crystal, symmetry, functional, mean distance from the Rh site to its 10 nearest neighbours [Å]
Ga3 Rh1 Y2, Cm, PBEsol, 2.878